Computed values

When Ba$_2$SrAl$_3$Ge$_3$H$_3$ [No. 146] is calculated with SCAN (remark: doubtful: it includes the strain energy of another functional's geometry), the mixing enthalpy with respect to P3m1 BaAlGeH and P3m1 SrAlGeH is 2.655 meV/atom.